Na2InLaIBr5 (P1) by r2SCANh -> computed direct band gap 4.079 eV
Pb2Cd2SSe3 (Pm) by rev-vdW-DF2 -> bulk elastic modulus 55 GPa